Calculated properties

Crystal; Symmetry; System; Theory; Result
orthorhombic AgNbRb2Te4; Fddd; -; r2SCAN+rVV10; "Nb–Te nearest-neighbor distance 2.63 Å; Ag–Te nearest-neighbor distance 2.78 Å; Rb–Te nearest-neighbor distance 3.71 Å"
Ba2LuTaO6; Fm-3m; -; r²SCAN; "Vzz at the Ba nucleus 0.00 ×10²¹ V/m²; Vzz at the Lu nucleus 0.00 ×10²¹ V/m²; Vzz at the Ta nucleus 0.00 ×10²¹ V/m²; Vzz at the O nucleus -0.27 ×10²¹ V/m²; asymmetry parameter η of the O EFG tensor 0.00; magnitude of e²qQ/h at the O site 0.167 MHz"
cubic CuFeRh2; Fm-3m; -; r²SCAN; "unscreened intraband plasma energy 3.06 eV; ħω of the lowest plasmon 8.47 eV; LSPR quality factor −ε′/ε″ (λ = 633 nm) 0.19; opaque-surface solar absorptance α_sol 32 %; visible light transmittance of a 10 nm film 14 %; mean imaginary part of the interband dielectric function from 800 to 2500 nm 62"
tetragonal ordered Ba0.8Ca0.2Mg; P4/mmm; -; r²SCAN; "average Ba Bader charge 0.90 e; average Ca Bader charge 1.19 e; average Mg Bader charge -0.95 e"
orthorhombic GeRhSc; Pnma; -; r²SCAN; mean atomic volume 17 Å³/atom
tetragonal CNiRu2Sc; P4/mmm; 99Ru Mössbauer effect; r²SCAN; "chemical isomer shift of Ru relative to ruthenium metal -0.31 mm/s; Ru Mössbauer quadrupole coupling constant e²qQ 0.61 mm/s; Vzz at the Ru nucleus 7.93 ×10²¹ V/m²; asymmetry parameter η of the Ru EFG tensor 0.48"
orthorhombic BMn2W; Cmcm; -; r²SCAN; mean atomic volume 11 Å³/atom
tetragonal HfIn3; I4/mmm; -; r²SCAN; "per-atom electron population of the occupied Hf(5d) states 3.3; occupied Hf 5d band center relative to the Fermi level -1.86 eV; per-atom electron population of the occupied In(5s) states 1.0; occupied In 5s band center relative to the Fermi level -5.68 eV; per-atom electron population of the occupied In(5p) states 2.0; occupied In 5p band center relative to the Fermi level -3.51 eV"
tetragonal AuBa2Zn; P4/mmm; -; r²SCAN; "wavelength of the reflectance dip 580 nm; reflectance at the dip 40 %"
monoclinic C15H18ClNO; P2_1; -; r2SCAN+rVV10; "per-atom electron population of the occupied C(2p) states 2.9; occupied C 2p band center relative to the valence band maximum -4.47 eV; per-atom electron population of the occupied H(1s) states 0.7; occupied H 1s band center relative to the valence band maximum -5.07 eV; per-atom electron population of the occupied O(2p) states 4.7; occupied O 2p band center relative to the valence band maximum -2.80 eV"
orthorhombic Co2GaLa2; Immm; -; r²SCAN; K0 57 GPa
trigonal Ag2Ga4Mg3Zn2; P-3m1; -; r²SCAN; "real part of the dielectric function at 633 nm -9.7; imaginary dielectric function ε2(633 nm) 27"